When the second transition state in the aqueous cleavage of the Si-N bond of Si(OH)3-N(CH3)2 (a cluster model of SiCN) by acid hydrolysis with H3O⁺ (3 further explicit waters, etchant at 1 mol/L, associative path; at this point: Si-N breaks and 4 H transfers) is calculated with ωB97M-V/SMD//B3LYP-D4, the Wiberg bond index of the Si–N bond to the leaving group is 0.23, the partial charge on the central Si from IAO population analysis is 1.89 e and the IAO charge q(N) of the leaving atom is -0.50 e.
We ran ωB97M-V/SMD//B3LYP-D4 on the second intermediate in the aqueous cleavage of the Si-N bond of Si(NH2)F2-NH2 (a cluster model of silicon nitride) by H3PO4 (3 further explicit waters, etchant at 1 mol/L, associative path; at this point: adduct) and found that its Wiberg bond index of the Si–N bond to the leaving group is 0.79, its partial charge on the central Si from IAO population analysis is 1.92 e, its IAO charge q(N) of the leaving atom is -1.02 e and its new-bond Si–O Wiberg index is 0.61.
When the fifth intermediate in the aqueous cleavage of the Si-N bond of Si(NH2)2(OH)-NHSiH3 (a cluster model of silicon nitride) by water (helped by acetic acid) (3 further explicit waters, etchant at 1 mol/L, associative path; at this point: adduct) is calculated with ωB97M-V/SMD//B3LYP-D4, the Wiberg bond index of the Si–N bond to the leaving group is 0.64, the partial charge on the central Si from IAO population analysis is 1.75 e and the IAO charge q(N) of the leaving atom is -1.19 e.
We ran ωB97M-V/SMD//B3LYP-D4 on the 2nd Si-N scission intermediate (Si nitride model cluster: Si(NHSiH<sub>3</sub>)(NH<sub>2</sub>)<sub>2</sub>-NHSiH<sub>3</sub>, etchant: HF, solvent: water) (3 further explicit waters, etchant at 1 mol/L, associative path; at this point: adduct) and found that its Wiberg bond index of the Si–N bond to the leaving group is 0.51, its partial charge on the central Si from IAO population analysis is 1.76 e, its IAO charge q(N) of the leaving atom is -0.96 e and its new-bond Si–F Wiberg index is 0.46.
We ran ωB97M-V/SMD//B3LYP-D4 on the 2nd Si-N scission intermediate (Si nitride model cluster: Si(OH)<sub>2</sub>F-NHSiH<sub>3</sub>, etchant: H<sub>3</sub>PO<sub>4</sub>, solvent: water) (3 further explicit waters, etchant at 1 mol/L, associative path; at this point: adduct) and found that its Wiberg bond index of the Si–N bond to the leaving group is 0.44, its partial charge on the central Si from IAO population analysis is 1.91 e and its IAO charge q(N) of the leaving atom is -0.94 e.
We ran ωB97M-V/SMD//B3LYP-D4 on the 2nd intermediate in Si-N cleavage with HF<sub>2</sub>⁻(aq) as the etching species and the Si(NH<sub>2</sub>)<sub>3</sub>-NHSi(CH<sub>3</sub>)<sub>3</sub> cluster standing in for SiCN (3 further explicit waters, etchant at 1 mol/L, associative path; at this point: adduct) and found that its Wiberg bond index of the Si–N bond to the leaving group is 0.54, its partial charge on the central Si from IAO population analysis is 1.76 e, its IAO charge q(N) of the leaving atom is -0.98 e and its new-bond Si–F Wiberg index is 0.47.
We ran ωB97M-V/SMD//B3LYP-D4 on the fourth transition state in the aqueous cleavage of the Si-N bond of Si(OH)2F-NHSiH3 (a cluster model of silicon nitride) by F⁻ (3 further explicit waters, etchant at 1 mol/L, associative path; at this point: Si-N breaks) and found that its Wiberg bond index of the Si–N bond to the leaving group is 0.23, its partial charge on the central Si from IAO population analysis is 1.93 e and its IAO charge q(N) of the leaving atom is -0.97 e.
We ran ωB97M-V/SMD//B3LYP-D4 on the fourth transition state in the aqueous cleavage of the Si-N bond of SiF3-NHSiH3 (a cluster model of silicon nitride) by OH⁻ (3 further explicit waters, etchant at 1 mol/L, associative path; at this point: Si-N breaks) and found that its Wiberg bond index of the Si–N bond to the leaving group is 0.25, its partial charge on the central Si from IAO population analysis is 1.98 e and its IAO charge q(N) of the leaving atom is -0.97 e.
When the fifth intermediate in the aqueous cleavage of the Si-N bond of SiF3-NHSiH3 (a cluster model of silicon nitride) by NH2OH (by its O) (3 further explicit waters, etchant at 1 mol/L, associative path; at this point: adduct) is calculated with ωB97M-V/SMD//B3LYP-D4, the Wiberg bond index of the Si–N bond to the leaving group is 0.42, the partial charge on the central Si from IAO population analysis is 1.92 e and the IAO charge q(N) of the leaving atom is -0.93 e.
We ran ωB97M-V/SMD//B3LYP-D4 on the second intermediate in the aqueous cleavage of the Si-N bond of Si(NH2)F2-N(SiH3)2 (a cluster model of silicon nitride) by acid hydrolysis with H3O⁺ (3 further explicit waters, etchant at 1 mol/L, associative path; at this point: adduct) and found that its Wiberg bond index of the Si–N bond to the leaving group is 0.78, its partial charge on the central Si from IAO population analysis is 1.91 e, its IAO charge q(N) of the leaving atom is -1.32 e and its new-bond Si–O Wiberg index is 0.69.
When the fifth transition state in the aqueous cleavage of the Si-N bond of Si(NHSiH3)(NH2)2-NHSiH3 (a cluster model of silicon nitride) by HF with H3O⁺ (3 further explicit waters, etchant at 1 mol/L, its parts already together, associative path; at this point: Si-N breaks) is calculated with ωB97M-V/SMD//B3LYP-D4, the Wiberg bond index of the Si–N bond to the leaving group is 0.05, the partial charge on the central Si from IAO population analysis is 1.83 e and the IAO charge q(N) of the leaving atom is -1.03 e.
We ran ωB97M-V/SMD//B3LYP-D4 on the first TS of Si-N bond scission by HF in aqueous solution (Si(OH)<sub>3</sub>-NHSiF<sub>3</sub> cluster model of silicon nitride) (3 further explicit waters, etchant at 1 mol/L, associative path; at this point: Si-F forms and 2 H transfers) and found that its Wiberg bond index of the Si–N bond to the leaving group is 0.64, its partial charge on the central Si from IAO population analysis is 1.88 e, its IAO charge q(N) of the leaving atom is -1.23 e and its Wiberg index of the developing Si···F bond is 0.24.
When the second transition state in the aqueous cleavage of the Si-N bond of Si(NH2)3-NHSiH3 (a cluster model of silicon nitride) by water (helped by H2SO4) (3 further explicit waters, etchant at 1 mol/L, its parts already together, associative path; at this point: H transfer) is calculated with ωB97M-V/SMD//B3LYP-D4, the Wiberg bond index of the Si–N bond to the leaving group is 0.80, the partial charge on the central Si from IAO population analysis is 1.73 e and the IAO charge q(N) of the leaving atom is -1.18 e.
We ran ωB97M-V/SMD//B3LYP-D4 on the first intermediate in the aqueous cleavage of the Si-N bond of Si(OH)3-NH2 (a cluster model of silicon nitride) by water (4 further explicit waters, in pure water, associative path; at this point: adduct) and found that its Wiberg bond index of the Si–N bond to the leaving group is 0.44, its partial charge on the central Si from IAO population analysis is 1.86 e and its IAO charge q(N) of the leaving atom is -0.77 e.
When the second intermediate in the aqueous cleavage of the Si-N bond of Si(NHSiH3)(OH)2-NHSiH3 (a cluster model of silicon nitride) by F⁻ (3 further explicit waters, etchant at 1 mol/L, associative path; at this point: adduct) is calculated with ωB97M-V/SMD//B3LYP-D4, the Wiberg bond index of the Si–N bond to the leaving group is 0.40, the partial charge on the central Si from IAO population analysis is 1.84 e, the IAO charge q(N) of the leaving atom is -0.95 e and the new-bond Si–F Wiberg index is 0.47.
We ran ωB97M-V/SMD//B3LYP-D4 on the first intermediate in the aqueous cleavage of the Si-N bond of Si(NH2)3-N(SiH3)2 (a cluster model of silicon nitride) by water (3 further explicit waters, in pure water, associative path; at this point: adduct) and found that its Wiberg bond index of the Si–N bond to the leaving group is 0.65, its partial charge on the central Si from IAO population analysis is 1.71 e, its IAO charge q(N) of the leaving atom is -1.33 e and its new-bond Si–O Wiberg index is 0.59.
When the second transition state in the aqueous cleavage of the Si-N bond of Si(NH2)3-NHSiH3 (a cluster model of silicon nitride) by H2O2 (keeping its O-O bond) (3 further explicit waters, etchant at 1 mol/L, associative path; at this point: H transfer) is calculated with ωB97M-V/SMD//B3LYP-D4, the Wiberg bond index of the Si–N bond to the leaving group is 0.51, the partial charge on the central Si from IAO population analysis is 1.71 e and the IAO charge q(N) of the leaving atom is -1.03 e.
We ran ωB97M-V/SMD//B3LYP-D4 on the first transition state in the aqueous cleavage of the Si-N bond of Si(NH2)F2-NHSiH3 (a cluster model of silicon nitride) by water (3 further explicit waters, in pure water, associative path; at this point: Si-O forms) and found that its Wiberg bond index of the Si–N bond to the leaving group is 0.80, its partial charge on the central Si from IAO population analysis is 1.92 e, its IAO charge q(N) of the leaving atom is -1.20 e and its Wiberg index of the developing Si···O bond is 0.18.
When the second transition state in the aqueous cleavage of the Si-N bond of SiF-NH at a corner of the cage Si4(NH)6, whose other corners bear H (a cluster model of silicon nitride) by HF with H3O⁺ (3 further explicit waters, etchant at 1 mol/L, its parts already together, associative path; at this point: Si-N breaks) is calculated with ωB97M-V/SMD//B3LYP-D4, the Wiberg bond index of the Si–N bond to the leaving group is 0.23, the partial charge on the central Si from IAO population analysis is 1.91 e and the IAO charge q(N) of the leaving atom is -0.98 e.
When the third intermediate in the aqueous cleavage of the Si-N bond of Si(NHSiH3)2(NH2)-NH2 (a cluster model of silicon nitride) by acid hydrolysis with H3O⁺ (3 further explicit waters, etchant at 1 mol/L, associative path; at this point: adduct) is calculated with ωB97M-V/SMD//B3LYP-D4, the Wiberg bond index of the Si–N bond to the leaving group is 0.44, the partial charge on the central Si from IAO population analysis is 1.74 e, the IAO charge q(N) of the leaving atom is -0.76 e and the new-bond Si–O Wiberg index is 0.73.
We ran ωB97M-V/SMD//B3LYP-D4 on the second intermediate in the aqueous cleavage of the Si-N bond of Si(NH2)3-NHSiH3 (a cluster model of silicon nitride) by water (helped by NH4⁺) (3 further explicit waters, etchant at 1 mol/L, associative path; at this point: adduct) and found that its Wiberg bond index of the Si–N bond to the leaving group is 0.77, its partial charge on the central Si from IAO population analysis is 1.74 e, its IAO charge q(N) of the leaving atom is -1.18 e and its new-bond Si–O Wiberg index is 0.73.
We ran ωB97M-V/SMD//B3LYP-D4 on the first intermediate in the aqueous cleavage of the Si-N bond of Si(OH)3-NHSiH3 (a cluster model of silicon nitride) by OH⁻ with N(CH3)4⁺ (3 further explicit waters, etchant at 1 mol/L, its parts already together, associative path; at this point: adduct) and found that its Wiberg bond index of the Si–N bond to the leaving group is 0.72, its partial charge on the central Si from IAO population analysis is 1.81 e and its IAO charge q(N) of the leaving atom is -1.18 e.
When the first TS on the Si–N cleavage pathway for water attack on the SiCN model cluster Si(OH)<sub>3</sub>-NHCH<sub>3</sub> in aqueous solution (3 further explicit waters, in pure water, associative path; at this point: Si-O forms and H transfer) is calculated with ωB97M-V/SMD//B3LYP-D4, the Wiberg bond index of the Si–N bond to the leaving group is 0.43, the partial charge on the central Si from IAO population analysis is 1.83 e, the IAO charge q(N) of the leaving atom is -0.62 e and the Wiberg index of the developing Si···O bond is 0.36.
When the second intermediate in the aqueous cleavage of the Si-N bond of Si(NHSiH3)2(OH)-NHSiH3 (a cluster model of silicon nitride) by water (helped by H2PO4⁻) (3 further explicit waters, etchant at 1 mol/L, associative path; at this point: adduct) is calculated with ωB97M-V/SMD//B3LYP-D4, the Wiberg bond index of the Si–N bond to the leaving group is 0.32, the partial charge on the central Si from IAO population analysis is 1.77 e and the IAO charge q(N) of the leaving atom is -0.94 e.
We ran ωB97M-V/SMD//B3LYP-D4 on TS3 for Si–N cleavage in Si(NHSiH<sub>3</sub>)<sub>2</sub>F-NHSiH<sub>3</sub> (Si3N4 cluster model) by OH⁻ in water (3 further explicit waters, etchant at 1 mol/L, associative path; at this point: Si-N breaks and H transfer) and found that its Wiberg bond index of the Si–N bond to the leaving group is 0.31, its partial charge on the central Si from IAO population analysis is 1.78 e and its IAO charge q(N) of the leaving atom is -0.96 e.
When the third transition state in the aqueous cleavage of the Si-N bond of SiF2-NH in the ring SiF2NH(SiH2NH)2 (a cluster model of silicon nitride) by F⁻ (3 further explicit waters, etchant at 1 mol/L, associative path; at this point: Si-F forms) is calculated with ωB97M-V/SMD//B3LYP-D4, the Wiberg bond index of the Si–N bond to the leaving group is 0.45, the partial charge on the central Si from IAO population analysis is 1.87 e, the IAO charge q(N) of the leaving atom is -0.94 e and the Wiberg index of the developing Si···F bond is 0.15.
When the fifth intermediate in the aqueous cleavage of the Si-N bond of Si(NH2)3-NHSiH3 (a cluster model of silicon nitride) by HF with HCl (3 further explicit waters, etchant at 1 mol/L, its parts already together, associative path; at this point: adduct) is calculated with ωB97M-V/SMD//B3LYP-D4, the Wiberg bond index of the Si–N bond to the leaving group is 0.45, the partial charge on the central Si from IAO population analysis is 1.77 e and the IAO charge q(N) of the leaving atom is -0.93 e.
When the first TS of Si-N bond scission by H<sub>3</sub>PO<sub>4</sub> in aqueous solution (Si(NH<sub>2</sub>)<sub>2</sub>F-NHSiH<sub>3</sub> cluster model of silicon nitride) (4 further explicit waters, etchant at 1 mol/L, associative path; at this point: Si-O forms) is calculated with ωB97M-V/SMD//B3LYP-D4, the Wiberg bond index of the Si–N bond to the leaving group is 0.84, the partial charge on the central Si from IAO population analysis is 1.89 e, the IAO charge q(N) of the leaving atom is -1.20 e and the Wiberg index of the developing Si···O bond is 0.06.
We ran ωB97M-V/SMD//B3LYP-D4 on the fifth transition state in the aqueous cleavage of the Si-N bond of Si(NH2)3-N(SiH3)2 (a cluster model of silicon nitride) by H3PO4 with H3O⁺ (3 further explicit waters, etchant at 1 mol/L, its parts already together, associative path; at this point: 3 H transfers) and found that its Wiberg bond index of the Si–N bond to the leaving group is 0.56, its partial charge on the central Si from IAO population analysis is 1.71 e and its IAO charge q(N) of the leaving atom is -1.24 e.
We ran ωB97M-V/SMD//B3LYP-D4 on the second transition state in the aqueous cleavage of the Si-N bond of Si(NH2)2(OH)-NHSiH3 (a cluster model of silicon nitride) by acetic acid (3 further explicit waters, etchant at 1 mol/L, associative path; at this point: H transfer) and found that its Wiberg bond index of the Si–N bond to the leaving group is 0.77, its partial charge on the central Si from IAO population analysis is 1.77 e and its IAO charge q(N) of the leaving atom is -1.18 e.
When the second TS of Si-N bond scission by the HF<sub>2</sub>⁻ ion in aqueous solution (Si(NH<sub>2</sub>)<sub>2</sub>F-NHSiH<sub>3</sub> cluster model of silicon nitride) (2 further explicit waters, etchant at 1 mol/L, associative path; at this point: 2 H transfers) is calculated with ωB97M-V/SMD//B3LYP-D4, the Wiberg bond index of the Si–N bond to the leaving group is 0.73, the partial charge on the central Si from IAO population analysis is 1.83 e and the IAO charge q(N) of the leaving atom is -1.19 e.
When the second transition state in the aqueous cleavage of the Si-N bond of Si(OSi(OH)3)(OH)2-NHSiH3 (a cluster model of nitride with silica on it) by water (helped by H3PO4) (3 further explicit waters, etchant at 1 mol/L, associative path; at this point: Si-N breaks and H transfer) is calculated with ωB97M-V/SMD//B3LYP-D4, the Wiberg bond index of the Si–N bond to the leaving group is 0.21, the partial charge on the central Si from IAO population analysis is 1.92 e and the IAO charge q(N) of the leaving atom is -0.97 e.